Task: estimate the HSE06 on r2SCAN geometries result for an O atom (bonded to 2 Ga and 2 Zn; 2.23 Å from the defect) at an O vacancy with one H 3.9 Å away (charge -1; as H on metal; the missing O was bonded to 1 Ga and 3 Zn; the metals nearest to the vacant site are Ga at 1.6 Å, Zn at 1.6 Å, Ga at 2.0 Å, Ga at 3.2 Å and Ga at 3.3 Å) in amorphous In-Ga-Zn-O (In:Ga:Zn = 1:3:2) (remark: such values missed their lab check; a learned potential made the glass; it may ionize in a larger cell; metals trap two of the electrons, and in HSE06 such forms are almost never as stable as charge +1).
Answer: NQCC C_Q for ¹⁷O 3.59 MHz

Q: What does HSE06 on r2SCAN geometries give for an O atom (bonded to 1 In and 2 Ga; 1.76 Å from the defect) at interstitial H (charge +1; as a hydroxyl; nearest metals Ga at 2.5 Å, In at 2.6 Å, Ga at 2.6 Å, Ga at 2.7 Å and In at 2.8 Å) in amorphous In-Ga-O with In:Ga = 1:5 (remark: such values missed their lab check; a learned potential made the glass)?
A: The NQCC C_Q for ¹⁷O is 5.00 MHz.

Task: estimate the HSE06 on r2SCAN geometries result for an O atom (bonded to 1 Ga and 3 Zn; 3.49 Å from the defect) at interstitial H (charge +1; as a hydroxyl; nearest metals Zn at 2.4 Å, Zn at 2.5 Å, Zn at 2.6 Å, Zn at 3.2 Å and Zn at 3.2 Å) in amorphous Ga-Zn-O with Ga:Zn = 1:2 (remark: such values missed their lab check; a learned potential made the glass).
Answer: NQCC C_Q for ¹⁷O 3.16 MHz

Q: What does LAK on r2SCAN geometries give for an O atom (bonded to 1 In, 1 Ga and 1 Zn; to 2 In, 1 Ga and 1 Zn without the defect; 2.24 Å from the defect) at an O vacancy (charge +2; the missing O was bonded to 1 In, 1 Ga and 2 Zn; nearest metals Zn at 1.9 Å, Ga at 2.2 Å, In at 2.6 Å, Zn at 2.7 Å and Zn at 3.0 Å) in low-density a-InGaZnO4 (ρ = 4.75 g/cm³) (remark: such values missed their lab check; a learned potential made the glass; includes a lasting rearrangement of the glass)?
A: The NQCC C_Q for ¹⁷O is 4.94 MHz.

Task: estimate the r2SCAN result for an O atom (bonded to 1 In and 3 Zn; 3.24 Å from the defect) at interstitial H (charge +1; as a hydroxyl; nearest metals Zn at 2.3 Å, Zn at 2.4 Å, Zn at 2.5 Å, Zn at 2.5 Å and Zn at 2.8 Å) in amorphous In-Zn-O with In:Zn = 1:5 (remark: such values missed their lab check; a learned potential made the glass).
Answer: NQCC C_Q for ¹⁷O -2.76 MHz and asymmetry parameter of the nuclear quadrupole interaction 0.52

Task: estimate the HSE06 on r2SCAN geometries result for an O atom (bonded to 2 In and 1 Zn; 2.85 Å from the defect) at interstitial H (charge -1; as H on metal; nearest metals Zn at 1.6 Å, In at 2.0 Å, In at 3.3 Å, In at 3.3 Å and Zn at 3.4 Å) in amorphous In-Ga-Zn-O (In:Ga:Zn = 5:1:6) (remark: such values missed their lab check; a learned potential made the glass; usually not the lowest form at this charge; the sign means little, as η is near 1).
Answer: NQCC C_Q for ¹⁷O -3.17 MHz

Q: What does LAK on r2SCAN geometries give for an O atom (of a hydroxyl; neighbours Zn at 1.99 Å (which has 4 O), Ga at 2.04 Å (5 O), Zn at 2.17 Å (4 O); H at 0.983 Å; 0.98 Å from the defect) at an O vacancy holding two H (charge +2; as one H on metal and a hydroxyl; the missing O was bonded to 1 In, 1 Ga and 1 Zn; nearest metals Ga at 2.1 Å, Zn at 2.2 Å, In at 2.7 Å, Ga at 2.8 Å and Zn at 3.1 Å) in amorphous In-Ga-Zn-O (In:Ga:Zn = 1:4:1) (remark: such values missed their lab check; a learned potential made the glass)?
A: The NQCC C_Q for ¹⁷O is -5.31 MHz and the asymmetry parameter of the nuclear quadrupole interaction is 0.67.

Task: estimate the LAK on r2SCAN geometries result for an O atom (bonded to 2 Ga and 1 Zn at 1.83 to 1.96 Å) in amorphous Ga-Zn-O with Ga:Zn = 1:1 (defect-free, melt-quenched sample 8) (remark: such values missed their lab check; a learned potential made the glass; the sign means little, as η is near 1).
Answer: NQCC C_Q for ¹⁷O 4.26 MHz

Task: estimate the r2SCAN with semicore states result for an O atom (bonded to 3 In at 2.06 to 2.10 Å) in amorphous In-Ga-Zn-O (In:Ga:Zn = 2:1:2) (defect-free, melt-quenched sample 7) (remark: such values missed their lab check; a learned potential made the glass).
Answer: NQCC C_Q for ¹⁷O 4.72 MHz

Q: What does r2SCAN give for an O atom (bonded to 1 In, 1 Ga and 1 Zn; 2.79 Å from the defect) at an O vacancy holding one H (charge +1; as H on metal; the missing O was bonded to 1 Ga and 3 Zn; nearest metals Ga at 1.8 Å, Zn at 2.1 Å, Zn at 2.4 Å, Zn at 2.5 Å and In at 3.2 Å) in amorphous In-Ga-Zn-O (In:Ga:Zn = 3:2:1) (remark: such values missed their lab check; a learned potential made the glass)?
A: The NQCC C_Q for ¹⁷O is 3.65 MHz and the asymmetry parameter of the nuclear quadrupole interaction is 0.55.

Task: estimate the HSE06 on r2SCAN geometries result for an O atom (bonded to 1 In, 1 Ga and 1 Zn; 3.20 Å from the defect) at an O vacancy holding one H (charge +1; as H on metal; the missing O was bonded to 1 In and 2 Ga; nearest metals Ga at 1.9 Å, In at 2.1 Å, Ga at 2.4 Å, Zn at 2.8 Å and In at 3.6 Å) in amorphous In-Ga-Zn-O (In:Ga:Zn = 1:2:1) (remark: such values missed their lab check; a learned potential made the glass).
Answer: NQCC C_Q for ¹⁷O 6.73 MHz

Q: What does LAK on r2SCAN geometries give for an O atom (bonded to 4 In; 2.75 Å from the defect) at an O vacancy holding one H (charge +1; as H on metal; the missing O was bonded to 1 In and 2 Ga; nearest metals Ga at 1.6 Å, In at 2.5 Å, Ga at 2.8 Å, Ga at 2.8 Å and In at 3.2 Å) in amorphous In-Ga-Zn oxide (In:Ga:Zn = 2:3:1) (remark: such values missed their lab check; a learned potential made the glass; includes a lasting rearrangement of the glass)?
A: The NQCC C_Q for ¹⁷O is 1.39 MHz.